First-principles data

SrAg2Sn2 (I4/mmm) by DFT (PBEsol) → c-axis resistivity–mean free path product 11.86 10⁻¹⁶ Ω m²
AgSb (I4_1/amd) by DFT (PBEsol) → c-axis resistivity–mean free path product 7.938 10⁻¹⁶ Ω m²
SrCuZnGa2 (I-4m2), in the unit cell of SrAuZnGa2 by DFT (r2SCAN) → c-axis resistivity–mean free path product 13.06 10⁻¹⁶ Ω m²
SrMg2PtCd (I4mm), in the unit cell of SrMg2PtIn by DFT (r2SCAN) → c-axis resistivity–mean free path product 15.34 10⁻¹⁶ Ω m²
LuY4 (I4/m), in the unit cell of LaY4 by DFT (PBEsol) → c-axis resistivity–mean free path product 10.22 10⁻¹⁶ Ω m²
Nb2W2CN (I-4m2) by DFT (r2SCAN) → c-axis resistivity–mean free path product 15.19 10⁻¹⁶ Ω m²
SrCuSi3 (I4mm) by DFT (r2SCAN) → c-axis resistivity–mean free path product 66.61 10⁻¹⁶ Ω m²
Ca3Ag2Si (P4/mmm) by DFT (r2SCAN) → c-axis resistivity–mean free path product 30.15 10⁻¹⁶ Ω m²
Ti3InSi2 (P4/mmm) by DFT (r2SCAN) → c-axis resistivity–mean free path product 33.54 10⁻¹⁶ Ω m²
ordered Ba0.5Ca0.5CdAg (P-3m1) by DFT (PBEsol) → c-axis resistivity–mean free path product 27.07 10⁻¹⁶ Ω m², Poisson's ratio (Voigt–Reuss–Hill average) 0.326, longitudinal wave velocity of the polycrystalline aggregate 3.033 km s⁻¹, transverse acoustic velocity v_T in polycrystalline form 1.540 km s⁻¹, Debye temperature derived from elastic moduli 171.7 K
NbCuAl (P6_3/mmc) by DFT (r2SCAN) → c-axis resistivity–mean free path product 9.533 10⁻¹⁶ Ω m²
Ga2NAs (P3m1), +1% biaxial strain parallel to (0001), zero out-of-plane strain by DFT (r2SCAN) → c-axis resistivity–mean free path product 110.5 10⁻¹⁶ Ω m², strain energy 2.440 meV per atom, mean in-plane stress (negative in compression) 2.252 GPa